At the r2SCAN level, fcc RhH (no spin) shows a formation enthalpy of 0.1 eV per atom.